ordered In0.25Al0.75As(010) surface (#8), d_slab = 4.1 Å / DFT (PBEsol) / theoretical band-gap energy 1.76 eV
orthorhombic-I HfO2(001) surface (#61), d_slab = 10.1 Å / SevenNet-0 (machine-learned potential) / surface energy per unit area 1.48 J m-2
NbTi2Hf2N5(010) surface (#44), d_slab = 4.4 Å / SevenNet-0 (machine-learned potential) / surface energy per unit area 1.34 J m-2
BN (#187), isolated sheet, 1 ML / DFT-LDA / valence band maximum below the vacuum level 6.08 eV
rock-salt LuS (Fm-3m) / PBEsol+D3(BJ) / DOS near EF (about ±0.4 eV) 0.397 states/eV per atom
TiYGe (#129) / DFT (PBEsol) / DOS near EF (about ±0.4 eV) 1.054 states/eV per atom
AlB2-type HfB2, nitrogen dopant on a boron site, doped at 1 in 16, biaxially strained by +1.6% in the (0001) plane / DFT (PBE) / DOS near EF (about ±0.4 eV) 0.197 states/eV per atom
ordered InAs0.8Sb0.2 (#160) / DFT (PBEsol) / formation energy per atom -0.16 eV atom⁻¹
TiHfS2Se2 (#6), isolated sheet, 2 layers thick / DFT-LDA (remark: doubtful) / DOS near EF (about ±0.2 eV) 0.128 states/eV per atom
ordered Mg0.5Hg0.5Se(11-20) surface (#160), d_slab = 4.3 Å / HSE06@PBE / valence band maximum below the vacuum level 6.45 eV
PtPdBr2Cl2, isolated sheet / SevenNet-0 (machine-learned potential) (remark: doubtful: it relaxed to a cell whose proportions differ from the given one's by over 8%) / mixing energy relative to isostructural PdPtCl4 and PdPtBr4 sheets 1.869 meV per atom
Re2W2S7Se (#6) / optB88-vdW / theoretical band-gap energy 0.00 eV
NiPdSi (#157), gallium dopant on a silicon site (next to 3 Ni and 6 Pd), sublattice concentration 1/9 / DFT (r2SCAN) / substitution energy E_sub 0.32 eV
Al2InP3(11-20) surface (#156), d_slab = 4.0 Å / HSEsol / valence band maximum below the vacuum level 6.35 eV
Ga3BAs4 (#215), neutral hydrogen at an interstitial site, 32-atom host supercell, chemical potentials taken from the elemental phases / DFT (r2SCAN) (remark: doubtful: it includes the strain energy of another functional's geometry) / formation energy E_f 0.67 eV
YLaO3 (#164), barium dopant on a lanthanum site, sublattice concentration 1/6 / DFT (PBE) / theoretical largest gap near EF 3.644 eV / theoretical gap between the highest occupied and lowest unoccupied levels 0.000 eV
KMgBi, (100) film, about 7 Å thick (on the ordered crystal's own axes), with Tl for the outermost K / DFT (r2SCAN) / CBM depth below vacuum 4.09 eV
NiCdO2 (#166), neutral oxygen vacancy, 32-site supercell / DFT-LDA (remark: doubtful: the moment doesn't fit the electron count, so bands are partly filled on this k-mesh) / total spin moment per cell 0.876 Bohr magnetons / largest atomic spin magnetic moment 1.429 Bohr magnetons
ZrTi2O (Cmmm), neutral Ti vacancy, 32-atom cell, from the pure elements / WC (remark: doubtful: it includes the strain energy of another functional's geometry) / formation energy E_f 2.27 eV
ZnCdNi4O8 (F-43m) / DFT (PBEsol) / average volume per atom 10.2 Å³/atom
Al3CuGd(100) surface (#107), d_slab = 4.1 Å / DFT (PBEsol) / vacuum work function 4.23 eV
Nb2LiNaO6 (#146) / DFT-LDA (remark: doubtful: it includes the strain energy of another functional's geometry) / E_mix (ref. NaNbO3 and LiNbO3, both R-3) 8.024 meV per atom
Hf4C3N (Pm-3m), neutral Hf vacancy (next to 4 C and 2 N), 32-atom cell / DFT (PBEsol) / DOS near EF (about ±0.4 eV) 0.182 states/eV per atom
NbV2Si6 (C222) / AM05 (remark: doubtful: it includes the strain energy of another functional's geometry) / formation energy per atom -0.64 eV atom⁻¹